Formula, Symmetry, Functional, Incompressibility [GPa]
Ti4Sc5N7, C2/m, LDA, 203
Y4AlTe3, P2/c, PBEsol, 61